Computed values

| Formula | Method | Remark | Electron barrier [eV] | Hole barrier [eV] |
|---|---|---|---|---|
| P63/mmc TiSe(10-10) on P63/mmc MoSe2(0001) | r²SCAN+rVV10 with HSE06 band edges | this method failed a lab check: a barrier's change between two metals on one substrate | 0.32 | 1.08 |